Co₂AgSn₄ (R-3m)
functional: HSE06
calculated Eg: 0.00 eV

MgCd₄S₂Se₃ (R3m), under uniaxial strain of -1.5% in the [0001] direction
functional: HSE06
calculated Eg: 1.85 eV

InB4N5 (Imm2), at 3 GPa
functional: r2SCAN
calculated Eg: 2.32 eV

CsNaSe (P4/nmm)
functional: TM
calculated Eg: 2.28 eV

Mg₃Zn₄S₅Se₂ (R3m)
functional: HSE06
calculated Eg: 2.95 eV

MgSc2Cd (Fm-3m)
functional: HSE06
calculated Eg: 0.00 eV

BiAlF₆ (R-3), cell parameters taken from BiGaF₆
functional: HSE06
calculated Eg: 7.07 eV

InGaNSb (Pm)
functional: PBEsol
calculated Eg: 0.00 eV

PtSe (P4₂/mmc)
functional: HSE06
calculated Eg: 0.92 eV

Pb₆HgSTe₆ (R3m)
functional: HISS+SOC
remark: doubtful: this method may have relaxed the cell to another structure than the given one
calculated Eg: 0.63 eV

ordered Sc₀.₇₅Al₀.₂₅N (C2/m), (001)-plane biaxial strain: +1.5%
functional: LDA
remark: doubtful: the gap is so narrow that the bands may be crossed or inverted
calculated Eg: 0.14 eV

Mg₂Cu₃Si (R-3m)
functional: HISS
calculated Eg: 0.00 eV